| crystal | space group | theory | result |
|---|---|---|---|
| Ba2PaIrO6 | Fm-3m | DFT (r2SCAN) | highest O NQR frequency 1.09 MHz |
| Ca2MgS3 | Immm, orthorhombic | DFT (r2SCAN) | atomic volume 21.3 A^3/atom |